| Formula | Symmetry | Case | experiment | Method | Result |
|---|---|---|---|---|---|
| MnSiN2 (manganese silicon nitride) | No. 122 | - | MnSiN2 (β-NaFeO2 type, Pna21): density = 4.22 g/cm³ (directly measured, not X-ray) | r2SCAN | theoretical density 4.36 g/cc; energy above the convex hull of competing phases -55 meV/atom; E_coh 5.42 eV per atom |
| Li5Mn2O2F8 | No. 1 | - | - | r2SCAN+U | theoretical density 3.11 g/cc; energy above the convex hull of competing phases 113 meV/atom |
| (NH4)2BeF4 | No. 62 | - | - | r2SCAN+rVV10 | theoretical density 1.78 g/cc; energy above the convex hull of competing phases -14 meV/atom; E_coh 3.88 eV per atom |
| Ba3FeO4 | No. 167 | - | - | r2SCAN+U | theoretical density 5.86 g/cc; energy above the convex hull of competing phases -23 meV/atom |
| Cr2TeO6 | No. 136 | - | - | PBE | theoretical density 5.65 g/cc; energy above the convex hull of competing phases 66 meV/atom; E_coh 4.80 eV per atom |
| CaSO4 | R3m | - | CaSO4 (Cmcm): cohesive energy = 2887.8 kJ/mol (298 K, enthalpy of atomisation at 298.15 K); CaSO4 (anhydrite, Cmcm): density = 3 g/cm³ | r2SCAN | theoretical density 2.93 g/cc; energy above the convex hull of competing phases 120 meV/atom; E_coh 5.01 eV per atom |
| Rh6Be2Al5 | No. 166 | - | - | r2SCAN | theoretical density 7.74 g/cc; E_coh 5.39 eV per atom; density of states at the Fermi energy 0.30 per eV per atom |
| LiHfPtIn | No. 216 | - | - | rev-vdW-DF2 | theoretical density 12.16 g/cc; energy above the convex hull of competing phases -5 meV/atom |
| V2Cl5F | Fdd2 | - | - | r2SCAN+U | theoretical density 2.69 g/cc; energy above the convex hull of competing phases 20 meV/atom |
| Ba5PHF8 | No. 99 | - | - | r2SCAN+rVV10 | theoretical density 4.87 g/cc; energy above the convex hull of competing phases 9 meV/atom; E_coh 5.16 eV per atom |
| KCuSe | No. 194 | - | - | PBE | theoretical density 4.01 g/cc; energy above the convex hull of competing phases 12 meV/atom; E_coh 3.02 eV per atom |
| CNBr3 | No. 62 | - | - | r2SCAN+D4 | theoretical density 3.17 g/cc; energy above the convex hull of competing phases 367 meV/atom |
| Eu2AlTaO6 | Fm-3m | - | - | PBE | theoretical density 8.39 g/cc; energy above the convex hull of competing phases -12 meV/atom; E_coh 6.43 eV per atom |
| Li3MgBi2 | No. 122 | - | - | r2SCAN | theoretical density 5.08 g/cc; density of states at the Fermi energy 0.538 per eV per atom |
| IrBi2 | No. 62 | - | - | r2SCAN | theoretical density 12.71 g/cc; E_coh 3.87 eV per atom; density of states at the Fermi energy 0.516 per eV per atom |
| LiBi3O4F2 | Cm | no spin | - | r2SCAN | theoretical density 7.89 g/cc; E_coh 3.95 eV per atom |
| K3Ag3As2 | No. 166 | - | - | r2SCAN | theoretical density 4.44 g/cc; energy above the convex hull of competing phases -47 meV/atom; E_coh 2.56 eV per atom |
| CrVCl6 | No. 148 | - | - | PBE | theoretical density 3.04 g/cc; energy above the convex hull of competing phases 123 meV/atom; E_coh 3.38 eV per atom |
| Eu(OH)I2 | No. 11 | - | - | r2SCAN | theoretical density 5.27 g/cc; energy above the convex hull of competing phases -23 meV/atom; E_coh 3.64 eV per atom; density of states at the Fermi energy 0.61 per eV per atom |
| NO3Br (bromine mononitrate) | No. 11 | - | - | r2SCAN+D4 | theoretical density 2.77 g/cc; energy above the convex hull of competing phases 69 meV/atom |
| Li2GeTcO5 | No. 129 | - | - | r2SCAN+rVV10 | theoretical density 4.65 g/cc; energy above the convex hull of competing phases 104 meV/atom; E_coh 5.06 eV per atom |
| LaSc2O4 | No. 63 | - | - | PBE | theoretical density 5.38 g/cc; energy above the convex hull of competing phases 62 meV/atom; E_coh 6.87 eV per atom; density of states at the Fermi energy 0.24 per eV per atom |
| Cr2SiO4 (chromous orthosilicate) | No. 141 | - | - | r2SCAN+rVV10 | theoretical density 4.04 g/cc; energy above the convex hull of competing phases 100 meV/atom; E_coh 5.78 eV per atom |
| LiTl3Br6 | No. 225 | - | - | r2SCAN+rVV10 | theoretical density 6.00 g/cc; energy above the convex hull of competing phases 44 meV/atom; E_coh 2.68 eV per atom |